At the r2SCAN molecular dynamics level, the recoil ejection of HfS from the surface of monoclinic HfO2(-111), initially bare, with O replaced by S at 5.3 per nm² (19.02 eV recoil along the outward surface normal applied to HfS as a unit, bridging ligands included, 3 Hf-O, 2 Hf-S and 1 S-Hf surface bonds, Hf 1.44 Å beneath the topmost atom, 1.31 nm² supercell, T = 0 K, single MD trajectory) (remark: may be off, as the trajectory didn't conserve energy well) shows a potential energy change ΔV at 111.06 fs along the trajectory of 10.84 eV, a potential energy change ΔV at 135.06 fs along the trajectory of 12.34 eV, a potential energy change ΔV at 168.06 fs along the trajectory of 13.32 eV, a potential energy change ΔV at 216.06 fs along the trajectory of 14.28 eV, a potential energy change ΔV at 274.77 fs along the trajectory of 13.51 eV and a potential energy change ΔV at 334.42 fs along the trajectory of 14.40 eV.

At the r2SCAN molecular dynamics level, the recoil ejection of Br from the surface of Br-modified Si(100) (10.2 Br atoms/nm² added to the clean p(2×2) buckled-dimer surface) (one trajectory with 3.014 eV imparted along the outward normal to the topmost atom, Br, held to the surface by 1 Br-Si bond, 1.18 nm² surface cell at 0 K) shows a potential energy change ΔV at 375.07 fs along the trajectory of 2.43 eV.